First-principles data

compound & case & method & thickness between the outermost atoms [angstrom] & average outward displacement of the defect's nearest neighbors [angstrom] & displacement d_max of the most displaced host atom [angstrom] \\
\hline
GeAsSe & neutral germanium vacancy defect (Vac_Ge) (site 1 of 2) in a sheet, 24-atom supercell & r2SCAN & 3.646 & -0.553 & 0.919 \\